DFT results

β-Si3N4(0001) termination carrying 6.0 NH2 + 6.0 NH per nm², surface N atom (bonded to H and Si, and to Sb of the adsorbate; accepting an H bond from N, donating an H bond to N; level with the adsorbate-free surface's top heavy atom) beside the adsorbed product of the step N-H* + SbCl3 → N-SbCl2* + HCl, coverage 0.67 per nm²
functional: r²SCAN ΔSCF on r²SCAN+rVV10 geometries
remark: its lab check passed, but had no case like this; the product may have lower forms; less sure, as electrons probably drifted into a level that the hole pulls down
binding energy E_b of the nitrogen 1s level with respect to the vacuum level of the surface without adsorbates (calibrated to one measured line): 401.55 eV
XPS chemical shift of N 1s from the substrate component: 1.13 eV
final-state contribution to the N 1s core-level shift relative to the substrate peak: -0.01 eV